According to HISS, Au2SnSb in R3m, No. 160 has a DOS within ~0.2 eV of E_F of 0.407 states/eV per atom and a Fermi velocity averaged over the Fermi surface of 10.40 10⁵ m/s.
According to r²SCAN, Ge2SiC in P-4m2, No. 115 (under 3 GPa) has a DOS within ~0.2 eV of E_F of 0.040 states/eV per atom.
At the AM05 level, Mn6InGaC2 in Fm-3m, No. 225 (+1% [001] uniaxial strain) shows a DOS within ~0.2 eV of E_F of 1.076 states/eV per atom, a spin polarization around the Fermi energy of -10.67 % and a max. atomic spin moment m_s of 2.787 μ_B.
At the HSE06 level, tetragonal perovskite SRO in I4/mcm, No. 140 shows a DOS within ~0.2 eV of E_F of 0.176 states/eV per atom, a spin polarization around the Fermi energy of -99.98 % and a max. atomic spin moment m_s of 1.257 μ_B. Experimentally, SrRuO3 (perovskite, Pnma) has an ordered moment of 1.4 μB (for Ru, neutron diffraction).
According to TASK, ScCo4Au in F-43m, No. 216 (remark: doubtful) has a DOS within ~0.2 eV of E_F of 0.921 states/eV per atom.
According to HSE06, Sc3PtIn2 in P4/mmm, No. 123 (remark: doubtful) has a DOS within ~0.2 eV of E_F of 0.320 states/eV per atom.
At the LDA level, ZrVAu in P4/nmm (at 2.5 GPa) shows a DOS within ~0.2 eV of E_F of 1.006 states/eV per atom.
According to PBEsol, Ta4NiPd5 in Cmmm has a DOS within ~0.2 eV of E_F of 0.682 states/eV per atom, a Voigt–Reuss–Hill shear modulus of 78.74 GPa, an isotropic Young's modulus in the Voigt–Reuss–Hill (VRH) scheme of 210.7 GPa, a VRH Poisson's ratio of 0.338, a v_L (polycrystal) of 4.729 km s⁻¹ and a S-wave velocity of the polycrystalline material of 2.341 km s⁻¹.
At the PBEsol level, PtZnAg2 in P-6m2 (on the lattice of PtAuAg2) shows a DOS within ~0.2 eV of E_F of 0.371 states/eV per atom, a Drude ħω_p (rms average over x, y and z) of 6.930 eV, a bare in-plane plasma frequency ω_p,ab of 7.610 eV, an intraband plasma energy for polarisation parallel to the c axis of 5.314 eV, a direction-averaged ρλ of 9.622 10⁻¹⁶ Ω m² and a ρλ perpendicular to the c-axis of 7.996 10⁻¹⁶ Ω m².
At the HSE06 level, WNbRuNi in Pmmm, No. 47 shows a DOS within ~0.2 eV of E_F of 0.586 states/eV per atom and a Fermi velocity averaged over the Fermi surface of 5.908 10⁵ m/s.
At the SG4 level, LiNi2P2 in I4/mmm (+4.5% biaxial strain in the (001) plane) shows a DOS within ~0.2 eV of E_F of 0.502 states/eV per atom, an energy relative to the unstrained structure of 28.71 meV per atom and an average of the two in-plane principal stresses (tension taken as positive) of 7.757 GPa.
At the PBEsol level, Mo2W5 in R-3m, No. 166 shows a DOS within ~0.2 eV of E_F of 0.512 states/eV per atom, a Voigt–Reuss–Hill shear modulus of 145.9 GPa, an isotropic Young's modulus in the Voigt–Reuss–Hill (VRH) scheme of 378.2 GPa, an elastic constant C11 of 499.6 GPa, an elastic constant C12 of 210.0 GPa and an elastic constant C13 of 221.2 GPa.
At the r²SCAN level, NaBaNb2O6 in P4/mmm, No. 123 shows a DOS within ~0.2 eV of E_F of 0.182 states/eV per atom.
At the r²SCAN level, HfTa2N in P4/nmm (at 6 GPa) shows a DOS within ~0.2 eV of E_F of 0.610 states/eV per atom.
According to LDA, 1T-niobium diselenide in P-3m1, No. 164 (+1.8% shear deformation between [11-20] and [0001]) has a DOS within ~0.2 eV of E_F of 0.640 states/eV per atom and a Fermi velocity averaged over the Fermi surface of 4.341 10⁵ m/s.
According to PBEsol, VCu in Cmmm, No. 65 (using the VIr cell parameters) has a DOS within ~0.2 eV of E_F of 1.362 states/eV per atom and a Fermi velocity averaged over the Fermi surface of 1.836 10⁵ m/s.
At the PBEsol level, VRuIrPt in Pmmm, No. 47 (using the VFeIrPt cell parameters) shows a DOS within ~0.2 eV of E_F of 0.572 states/eV per atom and a Fermi velocity averaged over the Fermi surface of 4.723 10⁵ m/s.
At the PBEsol level, VFeO3 in R3, No. 146 shows a DOS within ~0.2 eV of E_F of 0.862 states/eV per atom, a spin polarization around the Fermi energy of 8.96 %, a Voigt–Reuss–Hill shear modulus of 56.10 GPa, an isotropic Young's modulus in the Voigt–Reuss–Hill (VRH) scheme of 152.2 GPa, a max. atomic spin moment m_s of 3.089 μ_B and a VRH Poisson's ratio of 0.357.
According to HISS, V4LiCuC2 in P-6m2 has a DOS within ~0.2 eV of E_F of 0.564 states/eV per atom.
According to r²SCAN, NiSi2 in Fm-3m (+2.25% shear strain between [110] and [001]) has a DOS within ~0.2 eV of E_F of 0.275 states/eV per atom, a Fermi velocity averaged over the Fermi surface of 6.523 10⁵ m/s, an energy relative to the unstrained structure of 2.136 meV per atom and a shear stress of 2.275 GPa.
According to r2SCAN+D3(BJ), Ba6PtAg in Amm2 (on the lattice of Ca6PtAg) has a DOS within ~0.2 eV of E_F of 0.935 states/eV per atom.
According to PBEsol, NbRuCo2 in P4/mmm, No. 123 (+3% shear deformation between [001] and [110]) has a DOS within ~0.2 eV of E_F of 1.031 states/eV per atom, a Fermi velocity averaged over the Fermi surface of 3.317 10⁵ m/s, an energy relative to the unstrained structure of 6.359 meV per atom and a shear stress of 5.493 GPa.
According to optB86b-vdW, Sc2VZn in P4/mmm, No. 123 (remark: not the ground state; doubtful) has a DOS within ~0.2 eV of E_F of 1.232 states/eV per atom and a Fermi velocity averaged over the Fermi surface of 2.229 10⁵ m/s.
At the r2SCAN+D3(BJ) level, CaAu2Al in R-3m, No. 166 shows a DOS within ~0.2 eV of E_F of 0.421 states/eV per atom and a Fermi velocity averaged over the Fermi surface of 8.416 10⁵ m/s.